Within MACE-MPA-0 (machine-learned potential), La2ZnSi (space group #26) is found to have a formation energy of -0.5 eV/atom.

beta-Nb2N (space group #162) was studied in N12, where its density of states within about 0.4 eV of the Fermi level equals 0.440 states/eV per atom.

Within r2SCAN meta-GGA, Mo2Ru3Ag2Rh (space group #38) is found to have a density of 11.43 g/cm³, a mean distance to the nearest neighbour of 2.647 Å, a lattice constant a of 4.403 Å, a lattice constant b of 5.494 Å, a lattice constant c of 9.773 Å and a mean distance from the Ag site to its 12 nearest neighbours of 2.773 Å.

Hf3TaNb2Au2 (space group #107) was studied in r2SCAN meta-GGA, where its density of states within about 0.4 eV of the Fermi level equals 0.893 states/eV per atom, its highest zone-centre vibration of the computed cell equals 201.4 cm⁻¹ and its energy of mixing from Ta2NbAu and Hf2NbAu in the P4/mmm structure equals -2.113 meV/atom.

Within DFT (PBEsol), Nb6IrAl (space group #200) is found to have a bulk modulus of 205 GPa.

CaScSeS (space group R3m) was studied in r2SCAN meta-GGA (remark: without LO-TO splitting), where its highest zone-center phonon equals 294 cm-1.

Bi4As2Se3S (space group #8) was studied in r2SCAN meta-GGA, where its hole mass (harmonic mean over directions) equals 0.296 m_e, its highest zone-centre vibration of the computed cell equals 282.3 cm⁻¹ and its energy of mixing from Bi2AsS2 and Bi2AsSe2 in the C2/m structure equals 0.667 meV/atom.

Within HSE06 hybrid DFT, TlMgBiBr6 (space group #149) (remark: without LO-TO splitting) is found to have a highest zone-center phonon of 225 cm-1.